DFT results

[r2SCAN] Hg5Tl2Te (Cm): E_f = -0.10 eV per atom